Task: estimate the r2SCAN result for the silver copper selenide AgCu3Se2 (space group C2/m, #12).
Answer: states at the Fermi level per eV per atom of its element (Ag 4d) 0.007, states at the Fermi level per eV per atom of its element (Cu 3d) 0.017 and states at the Fermi level per eV per atom of its element (Se 4p) 0.047

Q: What does r2SCAN give for intermetallic SrPt2Al4 (space group Pnma, #62)?
A: The states at the Fermi level per eV per atom of its element (Sr 4d) is 0.42, the states at the Fermi level per eV per atom of its element (Pt 5d) is 0.16 and the states at the Fermi level per eV per atom of its element (Al 3p) is 0.32.

Task: estimate the r2SCAN result for intermetallic LaMg5 (space group P6/mmm, #191).
Answer: states at the Fermi level per eV per atom of its element (La 5d) 1.31 and states at the Fermi level per eV per atom of its element (La 4f) 0.10

Task: estimate the r²SCAN+rVV10 result for SnBi2 (space group C2/m).
Answer: states at the Fermi level per eV per atom of its element (Sn 5s) 0.083, states at the Fermi level per eV per atom of its element (Sn 5p) 0.38, states at the Fermi level per eV per atom of its element (Bi 6s) 0.038 and states at the Fermi level per eV per atom of its element (Bi 6p) 0.46

Task: estimate the r2SCAN result for ordered Mg2In2.5Al0.5 (space group P4/m, #83).
Answer: states at the Fermi level per eV per atom of its element (In 5s) 0.13, states at the Fermi level per eV per atom of its element (In 5p) 0.37 and states at the Fermi level per eV per atom of its element (Al 3p) 0.39

Q: What does r2SCAN give for La2Au4AlSi3 (space group P-4m2)?
A: The states at the Fermi level per eV per atom of its element (La 5d) is 0.47, the states at the Fermi level per eV per atom of its element (La 4f) is 0.096, the states at the Fermi level per eV per atom of its element (Au 5d) is 0.092, the states at the Fermi level per eV per atom of its element (Al 3p) is 0.24 and the states at the Fermi level per eV per atom of its element (Si 3p) is 0.29.

Task: estimate the r2SCAN result for intermetallic Ba6SrCa5 (space group C2/m, #12).
Answer: states at the Fermi level per eV per atom of its element (Ba 5d) 0.90, states at the Fermi level per eV per atom of its element (Sr 4d) 0.62 and states at the Fermi level per eV per atom of its element (Ca 3d) 0.46

Task: estimate the r2SCAN result for Nb3CrMn8 (space group Cm).
Answer: states at the Fermi level per eV per atom of its element (Nb 4d) 0.71, states at the Fermi level per eV per atom of its element (Cr 3d) 0.46 and states at the Fermi level per eV per atom of its element (Mn 3d) 0.47

Q: What does r2SCAN give for Ce2BeSiC (space group P21/m)?
A: The states at the Fermi level per eV per atom of its element (Ce 5d) is 0.47, the states at the Fermi level per eV per atom of its element (Ce 4f) is 2.01, the states at the Fermi level per eV per atom of its element (Si 3p) is 0.11 and the states at the Fermi level per eV per atom of its element (C 2p) is 0.084.

Task: estimate the r2SCAN result for tetragonal Al3PdCe.
Answer: states at the Fermi level per eV per atom of its element (Ce 5d) 0.81, states at the Fermi level per eV per atom of its element (Ce 4f) 1.49, states at the Fermi level per eV per atom of its element (Pd 4d) 0.16 and states at the Fermi level per eV per atom of its element (Al 3p) 0.31

Q: What does r2SCAN give for intermetallic Ba8NiAgAu2 (space group P2/m, #10)?
A: The states at the Fermi level per eV per atom of its element (Ba 5d) is 0.76, the states at the Fermi level per eV per atom of its element (Ni 3d) is 0.14, the states at the Fermi level per eV per atom of its element (Ag 4d) is 0.014 and the states at the Fermi level per eV per atom of its element (Au 5d) is 0.023.

Q: What does r2SCAN give for Sc4BiS2 (space group Cmcm)?
A: The states at the Fermi level per eV per atom of its element (Sc 3d) is 0.58, the states at the Fermi level per eV per atom of its element (Bi 6s) is 0.002, the states at the Fermi level per eV per atom of its element (Bi 6p) is 0.041 and the states at the Fermi level per eV per atom of its element (S 3p) is 0.027.

Q: What does r2SCAN give for Ni9Ge2S2 (space group I-4m2, #119)?
A: The states at the Fermi level per eV per atom of its element (Ni 3d) is 0.61, the states at the Fermi level per eV per atom of its element (Ge 4s) is 0.022, the states at the Fermi level per eV per atom of its element (Ge 4p) is 0.17 and the states at the Fermi level per eV per atom of its element (S 3p) is 0.48.

Task: estimate the r2SCAN result for the iron ruthenium aluminum silicide FeRuAlSi (space group F-43m, #216).
Answer: states at the Fermi level per eV per atom of its element (Fe 3d) 1.43, states at the Fermi level per eV per atom of its element (Ru 4d) 0.61, states at the Fermi level per eV per atom of its element (Al 3p) 0.10 and states at the Fermi level per eV per atom of its element (Si 3p) 0.089

Task: estimate the r2SCAN result for intermetallic Cu2Au6In (space group C2/m, #12).
Answer: states at the Fermi level per eV per atom of its element (Cu 3d) 0.095, states at the Fermi level per eV per atom of its element (Au 5d) 0.074, states at the Fermi level per eV per atom of its element (In 5s) 0.11 and states at the Fermi level per eV per atom of its element (In 5p) 0.40

Q: What does r²SCAN+rVV10 give for Sc2In3UTe6 (space group C2/m)?
A: The states at the Fermi level per eV per atom of its element (Sc 3d) is 0.12, the states at the Fermi level per eV per atom of its element (In 5s) is 0.004, the states at the Fermi level per eV per atom of its element (In 5p) is 0.003, the states at the Fermi level per eV per atom of its element (U 6d) is 0.097, the states at the Fermi level per eV per atom of its element (U 5f) is 0.012 and the states at the Fermi level per eV per atom of its element (Te 5s) is 0.001.